Computed values

DFT-r2SCAN predicts that a Ga atom (bonded to 4 O; 3.04 Å from the defect) at an O vacancy with one H 2.2 Å away (charge -1; as H on metal; the missing O was bonded to 2 Ga and 1 Zn; the metals nearest to the vacant site are Ga at 1.6 Å, Ga at 1.7 Å, Zn at 2.4 Å, Ga at 3.0 Å and Ga at 3.1 Å) in amorphous gallium zinc oxide with an atomic Ga:Zn ratio of 5:1 (remark: such values missed their lab check; a learned potential made the glass; metals trap two of the electrons) has a C_Q (e²qQ/h) of ⁷¹Ga of 13.7 MHz and an asymmetry ηQ of the quadrupole coupling tensor of 0.41.